Calculated properties

With rev-vdW-DF2, we obtain for an ordered monolayer of the phosphonic acid C10H6F17O3P (R-PO(OH)2 → RPO3H* + ½ H2, R = 1H,1H,2H,2H-perfluorodecyl) on bare Ni(111) (2.75 molecules per nm², 1 per cell) (remark: this kind of calculation missed its lab check; such tilts were far too large) a cant angle of the chains from the surface normal of 46 degrees.